First-principles data

crystal  space group  method  remark  energy of mixing from In2GaTe3 and Al2GaTe3 in the C2/m structure [meV/atom]
aluminum indium gallium telluride Al3InGa2Te6  Cm, No. 8  AM05  doubtful: it includes the strain energy of another functional's geometry  1.282